With r²SCAN, we obtain for migration of N along a Σ3 [1-10](111) symmetric tilt grain boundary in fcc-Cu (remark: this method missed its lab check) an E_m of interstitial N along [1-10] of 1.08 eV and an E_m of interstitial N along [11-2] of 1.08 eV.